Relaxed structures from a DFT study of Au on B's site at the As core of the 30° Shockley partial in BAs (F-43m)

They can include metastable forms and reference structures, such as a clean host or a free molecule. Learned potentials proposed many of the starting structures, and made any amorphous part.

The defect in the dipole's cell (As288AuB287, charge -1, net moment 1 μB), relaxed in r2SCAN:
576
Lattice="18.0959 -16.6167 0.8433 17.1672 16.6167 -0.6945 0 0 13.5337" pbc="T T T"
As 10.554 7.952 -0.263
As 22.319 7.933 -0.151
B 12.529 8.637 -0.166
B 24.26 8.633 -0.219
B 14.585 3.109 -0.061
As 14.532 5.179 -0.114
As 20.399 5.177 -0.094
B 16.485 5.864 -0.093
B 22.337 5.873 -0.14
As 16.463 7.933 -0.105
B 18.415 8.614 -0.102
As 12.544 10.72 -0.145
As 18.415 10.679 -0.078
B 14.52 11.397 -0.083
B 20.361 11.355 -0.102
As 20.38 13.41 -0.051
B 12.852 0.338 0.04
As 18.51 2.414 -0.022
B 20.444 3.11 -0.048
As 14.566 13.472 -0.014
B 16.54 14.164 0.011
As 10.978 -0.38 0.089
B 18.596 0.343 0.064
B 10.956 -2.475 0.223
B 22.654 -2.405 0.225
As 9.072 -3.325 0.341
As 24.71 -5.849 0.383
B 9.065 -5.335 0.367
As 26.685 -3.014 0.423
As 7.093 -5.943 0.486
B 26.682 -5.126 0.474
B 5.147 -2.568 0.539
As 5.173 -0.536 0.606
B 28.705 -2.372 0.777
B 3.348 0.315 0.82
As 34.761 -0.358 0.979
B 32.848 0.352 1.024
As 3.582 2.405 1.038
B 5.589 3.115 1.146
As 28.849 -0.294 1.159
As 5.602 5.201 1.174
B 29.113 3.184 1.297
As 29.14 5.232 1.321
B 7.595 5.869 1.331
B 25.253 5.911 1.44
As 25.241 7.958 1.444
B 9.572 8.672 1.394
As 8.289 -0.619 1.52
As 9.656 2.369 1.51
As 27.18 2.522 1.487
As 11.574 5.182 1.499
As 23.322 5.193 1.538
As 13.52 7.95 1.542
As 21.435 2.421 1.644
B 11.612 3.101 1.562
B 23.36 3.128 1.582
As 17.472 5.175 1.609
B 13.536 5.872 1.557
B 19.418 5.864 1.598
As 19.396 7.931 1.586
B 15.484 8.63 1.583
B 21.344 8.621 1.554
As 15.492 10.705 1.61
As 21.342 10.683 1.572
B 17.453 11.388 1.626
B 10.014 0.309 1.739
B 21.532 0.35 1.728
As 15.578 2.414 1.659
B 17.522 3.105 1.658
As 17.493 13.463 1.69
B 19.452 14.148 1.679
As 13.759 -0.358 1.788
As 19.601 -0.347 1.759
As 25.395 -0.293 1.753
B 15.686 0.342 1.764
As 15.792 -14.174 1.86
B 17.752 -13.478 1.857
As 17.801 -11.405 1.915
B 19.765 -10.716 1.938
B 15.867 -7.945 1.946
As 15.852 -5.877 1.929
B 17.798 -5.184 1.922
As 11.916 -3.142 1.929
As 17.753 -3.113 1.869
B 13.842 -2.431 1.873
B 19.697 -2.419 1.869
B 13.915 -10.699 1.959
As 13.921 -8.637 1.972
As 19.782 -8.639 1.957
B 21.745 -7.945 2.001
As 21.737 -5.868 1.978
B 11.948 -5.211 1.976
B 23.7 -5.169 2.04
As 23.666 -3.09 1.967
B 8.107 -2.593 2.005
B 25.618 -2.355 2.023
As 25.699 -8.652 2.144
B 10.027 -7.985 2.069
As 10.018 -5.938 2.066
As 27.679 -5.848 2.21
B 6.121 -5.239 2.204
As 6.13 -3.175 2.23
B 27.164 0.57 2.174
B 29.665 -5.188 2.379
As 29.704 -3.11 2.453
B 31.706 -2.439 2.53
As 2.379 -0.372 2.515
Au 6.408 0.338 2.521
B 0.461 0.342 2.554
As 31.897 -0.354 2.701
B 30.022 0.349 2.779
As 30.08 2.452 2.929
As 6.646 2.662 2.929
B 28.17 5.921 3.033
B 8.647 3.139 3.124
B 26.208 3.286 3.138
As 8.633 5.208 3.071
As 26.208 5.289 3.129
As 10.573 7.983 3.123
B 10.587 5.905 3.158
B 22.344 5.874 3.242
As 22.322 7.936 3.232
B 24.267 8.629 3.164
B 12.54 8.657 3.22
As 12.549 10.735 3.243
As 12.621 2.407 3.303
As 24.326 2.458 3.277
B 14.575 3.104 3.327
B 20.452 3.108 3.334
As 14.527 5.178 3.271
As 20.404 5.177 3.288
B 16.482 5.864 3.292
As 16.463 7.935 3.279
B 18.417 8.621 3.282
As 18.421 10.689 3.306
B 14.521 11.406 3.305
B 20.371 11.373 3.285
As 20.394 13.44 3.347
B 18.616 0.344 3.443
B 24.36 0.369 3.391
As 18.517 2.414 3.36
As 14.562 13.479 3.378
B 16.533 14.168 3.402
As 18.707 -14.183 3.536
B 16.764 -2.422 3.547
As 10.819 -0.39 3.524
As 16.685 -0.35 3.462
As 22.476 -0.335 3.458
B 12.748 0.336 3.469
B 14.848 -13.465 3.578
B 20.688 -13.491 3.568
As 14.882 -11.397 3.63
As 20.74 -11.411 3.63
B 16.833 -10.708 3.615
As 16.844 -8.637 3.634
B 18.798 -7.946 3.642
As 18.785 -5.875 3.624
B 14.87 -5.189 3.619
B 20.738 -5.182 3.648
As 14.828 -3.12 3.569
As 20.694 -3.111 3.588
B 10.929 -2.456 3.622
B 22.64 -2.405 3.611
B 22.714 -10.716 3.702
As 11.006 -8.653 3.737
As 22.734 -8.634 3.711
B 12.946 -7.951 3.674
As 12.932 -5.889 3.659
As 9.011 -3.165 3.746
B 24.709 -7.946 3.804
As 24.713 -5.85 3.766
B 9.029 -5.235 3.769
As 26.701 -3.028 3.801
As 7.089 -5.929 3.87
B 26.689 -5.133 3.855
B 5.161 -2.482 4.013
B 27.226 0.565 3.997
B 28.733 -2.39 4.139
As 5.114 -0.424 4.34
B 3.282 0.351 4.271
As 34.739 -0.355 4.392
As 28.982 -0.317 4.418
B 32.819 0.351 4.436
As 3.559 2.438 4.415
B 5.556 3.203 4.543
B 29.133 3.192 4.646
As 5.587 5.249 4.595
As 27.213 2.513 4.716
As 29.147 5.235 4.693
B 7.593 5.878 4.718
As 25.241 7.961 4.845
B 9.571 8.676 4.781
As 9.632 2.383 4.893
As 11.568 5.179 4.885
As 23.32 5.195 4.93
B 13.532 5.868 4.945
B 25.252 5.914 4.851
As 13.519 7.947 4.926
B 21.341 8.617 4.937
As 25.523 -0.279 5.012
As 15.58 2.414 5.039
As 21.431 2.422 5.036
B 11.603 3.093 4.955
B 17.523 3.105 5.039
B 23.355 3.13 4.972
As 17.472 5.175 4.991
B 19.418 5.863 4.98
As 19.395 7.93 4.969
B 15.484 8.629 4.968
As 15.494 10.703 4.993
As 21.336 10.677 4.957
B 17.455 11.389 5.01
B 15.691 0.342 5.133
B 21.514 0.35 5.136
As 17.49 13.462 5.075
B 19.44 14.163 5.066
B 17.746 -13.476 5.244
As 13.767 -0.358 5.154
As 19.591 -0.348 5.161
B 9.775 0.315 5.202
As 15.784 -14.174 5.251
As 17.798 -11.403 5.299
B 13.92 -10.696 5.337
B 19.762 -10.712 5.32
As 19.781 -8.636 5.34
B 15.869 -7.944 5.328
As 15.852 -5.877 5.313
B 17.797 -5.184 5.306
As 11.916 -3.143 5.306
As 17.752 -3.114 5.254
As 23.68 -3.078 5.345
B 13.842 -2.431 5.252
B 19.694 -2.419 5.256
As 13.924 -8.636 5.354
B 10.025 -7.981 5.44
B 21.745 -7.94 5.387
As 10.017 -5.932 5.43
As 21.741 -5.862 5.361
B 11.949 -5.211 5.355
B 23.707 -5.162 5.421
B 25.644 -2.342 5.387
As 25.7 -8.644 5.535
B 8.029 -2.552 5.506
As 27.676 -5.843 5.6
B 6.113 -5.265 5.594
As 6.105 -3.215 5.644
B 29.658 -5.181 5.769
As 29.691 -3.098 5.85
As 7.991 -0.54 5.844
B 31.686 -2.431 5.923
As 2.324 -0.356 5.921
B 6.167 0.338 5.931
B 0.435 0.354 5.959
As 31.798 -0.34 6.117
B 29.85 0.383 6.201
As 6.515 2.407 6.208
As 30.03 2.464 6.319
B 28.177 5.906 6.412
B 8.567 3.037 6.495
B 26.27 3.115 6.508
As 8.575 5.147 6.456
As 26.244 5.196 6.503
B 10.555 5.858 6.541
As 10.554 7.956 6.506
B 24.26 8.633 6.548
B 22.338 5.874 6.626
As 22.319 7.934 6.615
B 12.529 8.639 6.602
As 12.543 10.722 6.623
B 24.511 0.381 6.738
As 12.632 2.407 6.682
As 18.51 2.413 6.744
As 24.348 2.44 6.652
B 14.581 3.107 6.709
B 20.445 3.109 6.718
As 14.53 5.179 6.655
As 20.399 5.177 6.672
B 16.485 5.866 6.676
As 16.465 7.938 6.663
B 18.42 8.623 6.667
As 18.423 10.694 6.691
B 14.519 11.398 6.685
B 20.375 11.382 6.669
As 20.395 13.455 6.728
As 16.667 -0.352 6.846
As 22.559 -0.336 6.818
B 12.791 0.334 6.826
B 18.595 0.342 6.829
As 14.562 13.473 6.756
B 16.532 14.167 6.783
As 18.703 -14.172 6.923
B 16.759 -2.424 6.93
As 10.887 -0.382 6.883
B 14.824 -13.472 6.966
B 20.683 -13.469 6.95
As 14.873 -11.4 7.015
As 20.735 -11.395 7.019
B 16.828 -10.71 6.999
As 16.843 -8.638 7.017
B 18.799 -7.946 7.026
As 12.928 -5.892 7.041
As 18.787 -5.874 7.007
B 14.867 -5.191 7.002
B 20.742 -5.179 7.032
As 14.823 -3.121 6.952
As 20.702 -3.106 6.969
B 10.934 -2.468 6.998
B 22.655 -2.405 6.991
B 22.704 -10.683 7.103
As 11.001 -8.655 7.116
As 22.728 -8.615 7.108
B 12.944 -7.955 7.056
B 9.051 -5.298 7.146
As 9.043 -3.273 7.129
B 24.707 -7.939 7.192
As 24.71 -5.845 7.153
B 26.682 -5.123 7.243
As 26.685 -3.013 7.192
As 7.091 -5.942 7.253
B 5.17 -2.474 7.378
B 28.704 -2.372 7.545
As 5.212 -0.37 7.576
B 3.32 0.352 7.624
As 34.733 -0.354 7.766
B 32.829 0.354 7.804
As 3.541 2.437 7.799
As 28.847 -0.294 7.926
B 5.549 3.118 7.891
As 5.593 5.2 7.952
B 29.114 3.183 8.062
As 29.141 5.23 8.085
B 7.582 5.86 8.101
B 25.255 5.906 8.203
As 25.244 7.95 8.206
B 9.566 8.665 8.163
As 9.646 2.364 8.269
As 27.18 2.521 8.253
B 11.608 3.091 8.331
B 23.36 3.126 8.347
As 11.565 5.171 8.266
As 23.323 5.191 8.304
B 13.53 5.867 8.326
As 13.516 7.945 8.309
B 21.343 8.617 8.32
As 21.341 10.679 8.338
As 15.579 2.412 8.424
As 21.436 2.421 8.41
B 17.522 3.104 8.424
As 17.472 5.174 8.376
B 19.418 5.863 8.364
As 19.396 7.93 8.353
B 15.482 8.629 8.351
As 15.491 10.705 8.377
B 17.454 11.391 8.394
B 19.448 14.16 8.449
As 8.077 -0.564 8.495
As 13.751 -0.361 8.548
As 19.604 -0.348 8.522
As 25.394 -0.293 8.52
B 15.681 0.341 8.524
B 21.534 0.35 8.492
As 17.49 13.466 8.459
As 15.785 -14.172 8.631
B 17.745 -13.47 8.627
As 17.755 -3.114 8.634
B 13.839 -2.433 8.637
B 19.698 -2.419 8.635
B 9.896 0.308 8.551
As 17.796 -11.4 8.685
B 13.916 -10.7 8.724
B 19.759 -10.708 8.709
As 13.922 -8.639 8.737
As 19.779 -8.633 8.727
B 15.868 -7.946 8.711
As 15.853 -5.879 8.694
B 11.948 -5.214 8.74
B 17.799 -5.185 8.688
As 11.913 -3.145 8.692
As 23.666 -3.089 8.735
B 10.027 -7.987 8.829
B 21.74 -7.934 8.778
As 10.019 -5.939 8.826
As 21.735 -5.861 8.751
B 23.699 -5.167 8.809
B 8.067 -2.573 8.819
B 25.617 -2.354 8.791
As 25.695 -8.656 8.916
B 27.162 0.57 8.942
As 27.676 -5.851 8.979
B 6.12 -5.264 8.97
As 6.128 -3.212 9.007
B 29.661 -5.191 9.147
As 29.699 -3.112 9.222
B 6.338 0.311 9.208
B 31.7 -2.44 9.299
As 2.366 -0.361 9.293
B 0.447 0.349 9.334
As 31.882 -0.354 9.474
B 30.012 0.35 9.551
As 6.553 2.381 9.571
As 30.077 2.453 9.698
As 8.579 5.137 9.835
B 28.171 5.917 9.796
B 8.58 3.025 9.871
B 26.207 3.285 9.904
As 26.209 5.287 9.894
B 10.555 5.854 9.923
As 10.553 7.952 9.889
B 24.271 8.611 9.925
As 24.325 2.458 10.044
As 14.526 5.176 10.037
B 22.345 5.869 10.007
As 16.464 7.936 10.045
As 22.323 7.929 9.996
B 12.527 8.638 9.987
B 18.42 8.622 10.048
As 12.54 10.723 10.009
B 20.38 11.378 10.049
As 12.624 2.401 10.067
As 18.518 2.413 10.126
B 14.576 3.102 10.092
B 20.452 3.107 10.1
As 20.405 5.174 10.054
B 16.483 5.864 10.058
As 18.425 10.693 10.072
B 14.515 11.399 10.072
As 14.556 13.474 10.144
As 20.411 13.451 10.105
As 16.692 -0.351 10.22
As 22.475 -0.335 10.225
B 12.754 0.33 10.225
B 18.62 0.343 10.205
B 24.358 0.369 10.157
B 16.528 14.165 10.168
As 18.698 -14.176 10.308
B 14.845 -13.463 10.349
B 20.678 -13.48 10.342
As 14.832 -3.123 10.331
B 16.766 -2.423 10.311
As 10.825 -0.395 10.283
As 14.88 -11.396 10.399
As 20.734 -11.406 10.402
B 16.83 -10.706 10.385
As 16.843 -8.635 10.403
B 12.948 -7.954 10.439
B 18.797 -7.945 10.412
As 12.935 -5.893 10.422
As 18.784 -5.873 10.393
B 14.873 -5.191 10.383
B 20.736 -5.177 10.418
As 20.693 -3.108 10.356
B 10.93 -2.466 10.384
B 22.639 -2.403 10.379
B 22.712 -10.723 10.474
As 11.009 -8.659 10.498
As 22.732 -8.637 10.483
As 24.711 -5.852 10.535
B 9.037 -5.259 10.529
As 9.02 -3.198 10.516
B 24.707 -7.949 10.574
As 7.096 -5.956 10.629
B 26.687 -5.135 10.623
As 26.699 -3.03 10.569
B 5.203 -2.493 10.742
B 27.221 0.566 10.767
B 28.73 -2.39 10.907
As 5.34 -0.405 10.87
B 3.407 0.331 10.969
As 34.728 -0.356 11.158
As 28.976 -0.318 11.189
B 32.811 0.351 11.205
As 3.564 2.419 11.175
B 5.569 3.09 11.271
As 5.602 5.179 11.33
B 29.132 3.193 11.414
As 27.211 2.514 11.484
As 29.146 5.237 11.461
B 7.586 5.851 11.483
B 9.565 8.664 11.547
As 11.561 5.165 11.65
B 25.252 5.911 11.618
As 25.242 7.956 11.612
As 9.63 2.35 11.658
B 11.601 3.082 11.715
B 23.354 3.129 11.739
As 23.32 5.194 11.697
B 13.528 5.862 11.709
B 19.418 5.861 11.745
As 13.516 7.941 11.691
As 19.394 7.926 11.734
B 15.481 8.625 11.733
B 21.341 8.609 11.701
As 21.337 10.665 11.72
As 25.52 -0.278 11.779
As 15.584 2.413 11.803
As 21.431 2.422 11.803
B 17.525 3.105 11.804
As 17.473 5.174 11.757
As 15.492 10.7 11.758
B 17.454 11.385 11.774
As 17.493 13.459 11.834
B 19.449 14.15 11.822
As 13.794 -0.36 11.904
As 19.59 -0.347 11.928
B 15.708 0.342 11.889
B 21.513 0.35 11.903
As 15.783 -14.174 12.021
B 17.746 -13.475 12.017
As 17.751 -3.113 12.021
B 13.851 -2.434 12.013
B 19.693 -2.418 12.023
B 9.838 0.292 11.968
As 17.797 -11.402 12.069
B 13.918 -10.695 12.106
B 19.762 -10.714 12.093
As 13.923 -8.635 12.122
As 19.781 -8.636 12.11
B 15.867 -7.943 12.097
As 15.851 -5.876 12.081
As 21.739 -5.862 12.129
B 11.954 -5.218 12.117
B 17.796 -5.183 12.074
As 11.928 -3.15 12.067
As 23.678 -3.078 12.112
B 10.031 -7.996 12.201
B 21.745 -7.94 12.154
As 10.027 -5.955 12.188
B 23.705 -5.162 12.188
B 25.642 -2.342 12.154
As 25.696 -8.662 12.299
B 6.12 -5.294 12.342
B 8.056 -2.61 12.259
As 27.673 -5.851 12.365
As 6.123 -3.261 12.378
B 29.655 -5.186 12.536
As 29.689 -3.101 12.616
As 8.078 -0.6 12.591
As 2.383 -0.37 12.639
B 6.248 0.281 12.596
B 31.684 -2.433 12.689
B 0.473 0.347 12.686
As 31.796 -0.342 12.884
B 29.848 0.384 12.969
As 6.539 2.355 12.982
As 30.03 2.465 13.087
As 8.577 5.132 13.221
B 28.176 5.907 13.181
B 8.576 3.017 13.264
B 26.268 3.116 13.277
As 26.243 5.198 13.273
B 10.556 5.853 13.306
As 12.64 2.408 13.447
As 24.347 2.441 13.42
B 24.509 0.382 13.506
As 16.669 -0.351 13.613
As 22.557 -0.336 13.586
As 18.717 -14.181 13.686
B 14.824 -13.471 13.735
B 20.703 -13.493 13.728
As 14.825 -3.12 13.72
As 20.7 -3.106 13.737
B 16.759 -2.423 13.698
As 14.873 -11.4 13.783
As 20.743 -11.413 13.783
B 16.828 -10.71 13.768
B 22.715 -10.717 13.846
As 16.843 -8.638 13.786
B 12.943 -7.955 13.825
B 18.798 -7.946 13.794
As 12.928 -5.891 13.81
As 18.786 -5.873 13.775
B 14.867 -5.19 13.77
B 20.741 -5.179 13.799
As 11.001 -8.655 13.886
As 22.734 -8.635 13.859
B 24.708 -7.945 13.953
